Crystal  Method  Remark  Activation barrier from the adsorbed reactant [eV]
elementary step CH3N(C)CH2CH(CH3)O* + * → CH3N(C)CH2CH(CH2)O* + H* on Ni(111)  optB88-vdW//rev-vdW-DF2  the same calculation in rev-vdW-DF2 missed its lab check  1.32